A neutral As vacancy in In3P2As in I-4m2 (30-atom cell, from the pure elements) was studied in GGA-PBE, where its formation energy equals 2.3 eV. A neutral Nb-on-Ru antisite (Nb(Ru)) in L12 NbRu₃ in No. 221 (Ru-rich environment, 32 atoms per supercell) was studied in GGA-PBE, where its formation energy equals 1.0 eV. A neutral Ni vacancy (V(Ni)) in monoclinic Ir₂NiSi₆ in No. 12 (36-atom simulation cell, with respect to the elemental phases) was studied in revPBE (remark: doubtful: it includes the strain energy of another functional's geometry), where its formation energy equals 2.3 eV. Within r²SCAN+D3(BJ)-ATM, a neutral Sn interstitial in Zr2Sn2S7Se in Cm (24-atom cell, from the pure elements) (remark: doubtful: it includes the strain energy of another functional's geometry) is found to have a formation energy of -0.4 eV. A neutral Se-on-Mo antisite (Se(Mo)) (next to 3 Se and 3 Te) in trigonal ordered MoSe₀.₅Te₁.₅ in No. 156 (24-atom simulation cell, with respect to the elemental phases) was studied in rev-vdW-DF2, where its formation energy equals 4.0 eV. Within PET-OMat-S (machine-learned potential), a neutral Te vacancy (V(Te)) in monoclinic ordered GeS₀.₅Te₀.₅ in No. 6 (32-atom simulation cell, with respect to the elemental phases) is found to have a formation energy of 1.3 eV. Within MACE-MPA-0+D3(BJ) (machine-learned potential), a neutral Mg self-interstitial (Mgᵢ) in orthorhombic ordered Mg₀.₂₅Zn₀.₇₅O in No. 38 (32-atom simulation cell, with respect to the elemental phases) is found to have a formation energy of 0.0 eV. Within PET-OMAD-S (machine-learned potential), a neutral S vacancy (site 3 of 3) in Zn5S3Se2 in Cm (30-atom cell, from the pure elements) is found to have a formation energy of 3.7 eV. Within PET-MAD-S 1.6 (machine-learned potential), a neutral Zr vacancy (V(Zr)) (site 1 of 2) in hexagonal ordered Hf₀.₅Zr₁.₅NbN₃ in No. 187 (48-atom simulation cell, with respect to the elemental phases) is found to have a formation energy of 3.5 eV. A neutral Nb vacancy in Nb2AlC MAX phase in P63/mmc (32-atom cell, from the pure elements) was studied in GGA-PBE, where its formation energy equals 4.0 eV. Within PET-OMAD-S (machine-learned potential), a neutral Hg vacancy (site 1 of 2) in CdHg5Te6 in P31m (36-atom cell, from the pure elements) is found to have a formation energy of 1.4 eV. A neutral Ba vacancy (V(Ba)) in tetragonal BaMn₂Sb₂ in No. 139 (25-atom simulation cell, with respect to the elemental phases) was studied in GGA-PBEsol, where its formation energy equals 3.3 eV. A neutral Ga-on-In antisite (Ga(In)) (site 3 of 3) in trigonal ordered In₀.₅Ga₀.₅N in No. 156 (36-atom simulation cell, with respect to the elemental phases) was studied in PBE+D3(BJ) (remark: doubtful: it includes the strain energy of another functional's geometry), where its formation energy equals -1.4 eV. Within GGA-PBEsol, a neutral N vacancy (V(N)) (next to 3 Ge) in rhombohedral ordered Ge₁.₅Si₁.₅N₄ in No. 146 (28-atom simulation cell, with respect to the elemental phases) (remark: doubtful) is found to have a formation energy of 2.7 eV. Within r²SCAN, a neutral Co vacancy (Vac(Co)) in Heusler VCo₂Al (32-atom simulation cell, with respect to the elemental phases) is found to have a formation energy of 2.0 eV. Within GGA-PBEsol, a neutral interstitial N atom (Nᵢ) in tetragonal Zr₂Al in No. 140 (Al-rich environment, 24 atoms per supercell) (remark: doubtful: it includes the strain energy of another functional's geometry) is found to have a formation energy of -3.2 eV. A neutral Cu-on-Na antisite (Cu(Na)) (10-fold site) in monoclinic Na₃Cu₅O₄ in No. 8 (24-atom simulation cell, with respect to the elemental phases) was studied in GGA-PBEsol, where its formation energy equals 1.6 eV. Within PBE+D3(BJ), a neutral S vacancy (V(S)) (site 3 of 4) in orthorhombic ordered Mo₀.₂₅W₀.₇₅S₂ in No. 44 (24-atom simulation cell, with respect to the elemental phases) is found to have a formation energy of 3.4 eV. A neutral Bi vacancy (V(Bi)) in rhombohedral In₂SbBi in No. 160 (biaxial ε_∥ = +0.8% in (0001) ({111} in cubic indices), 28 atoms/cell, μ_i from the pure elements) was studied in GGA-PBEsol, where its formation energy equals 1.8 eV. A neutral As-on-B antisite (As(B)) in rhombohedral Al₃BAs₄ in No. 160 (32-atom simulation cell, with respect to the elemental phases) was studied in MACE-MPA-0+D3(BJ) (machine-learned potential), where its formation energy equals -0.9 eV. A neutral N interstitial in NiAl7 in C2/m (32-atom cell, from the pure elements) was studied in GGA-PBE (remark: doubtful: it includes the strain energy of another functional's geometry), where its formation energy equals 0.0 eV. Within GGA-PBEsol, a neutral Si vacancy (V(Si)) in tetragonal WGeSi in No. 107 (27-atom simulation cell, with respect to the elemental phases) is found to have a formation energy of 2.1 eV. Within GGA-PBEsol, a neutral Cu vacancy in AgCuIn4 in I422 (24-atom cell, from the pure elements) is found to have a formation energy of 0.3 eV. A neutral Ti vacancy (V(Ti)) (site 1 of 2) in monoclinic ordered Zr₀.₂₅Ti₀.₇₅Si₂ in No. 8 (24-atom simulation cell, with respect to the elemental phases) was studied in LAK (remark: doubtful: it includes the strain energy of another functional's geometry), where its formation energy equals 3.6 eV. A neutral Si-on-Pb antisite in CaNi4PbSi2 in P-6m2 (32-atom cell, from the pure elements) was studied in PET-OMat-S (machine-learned potential), where its formation energy equals -0.2 eV. A neutral interstitial O atom (Oᵢ) in neighborite (NaMgF₃) (40-atom simulation cell, with respect to the elemental phases) was studied in r²SCAN, where its formation energy equals 3.3 eV. A neutral Nb vacancy (V(Nb)) (site 1 of 2) in monoclinic ordered Ta₀.₅Nb₀.₅P in No. 8 (24-atom simulation cell, with respect to the elemental phases) was studied in PET-OMAD-S (machine-learned potential), where its formation energy equals 3.8 eV. A neutral H interstitial in Re2RuPtSi2 in Pmn21 (24-atom cell, from the pure elements) was studied in vdW-DF2 (remark: doubtful: it includes the strain energy of another functional's geometry), where its formation energy equals 1.4 eV. Within r²SCAN, a neutral C vacancy (site 1 of 3) in Ti8C5 in R-3m (26-atom cell, Ti-rich) is found to have a formation energy of 0.8 eV. A neutral Te vacancy (V(Te)) (site 3 of 4) in trigonal ordered W₀.₅Mo₀.₅SeTe in No. 156 (36-atom simulation cell, with respect to the elemental phases) was studied in GGA-PBEsol (remark: doubtful: it includes the strain energy of another functional's geometry), where its formation energy equals 2.1 eV. Within GGA-PBEsol, a neutral W-on-Mo antisite (W(Mo)) in monoclinic ordered W₀.₅Mo₀.₅GeSi in No. 12 (36-atom simulation cell, with respect to the elemental phases) is found to have a formation energy of 0.5 eV. Within PET-OMat-S+D3(BJ) (machine-learned potential), a neutral interstitial H atom (Hᵢ) in cubic diamond (C) (32-atom simulation cell, with respect to the elemental phases) is found to have a formation energy of 3.4 eV.